Simulation summary

Calculations on the O-vacancy pair (O_N–V_B) in h-BN (at the measured lattice, charge -1, spin 1/2, about C2v symmetry, nucleus: B with 3 N at 1.43 to 1.45 Å, 3.77 Å from the atom with the most spin, mean of 2 alike) with PBEsol on HSE06 geometries yield an isotropic ¹¹B hyperfine coupling constant of 2.40 MHz, a dipolar hyperfine coupling T of ¹¹B (A∥ = a_iso + 2T) of 0.57 MHz, a nuclear quadrupole coupling constant of ¹¹B of 3.43 MHz and an atomic spin population (Voronoi partitioning) of 0.002 electrons.